* Fe0.5Cr1.5O3 [R-3c], random alloy: HSE calculated band gap 3.22 eV
* BaAg6Se4 [I4/mmm]: GW (G₀W₀@HSE06) calculated band gap 0.37 eV
* F<sub>2</sub>FeO<sub>2</sub> [P-1]: HSE calculated band gap 2.92 eV
* CdCu<sub>2</sub>S<sub>2</sub>Se<sub>2</sub>Si [Fmm2]: GW (G₀W₀@r2SCAN) calculated band gap 1.92 eV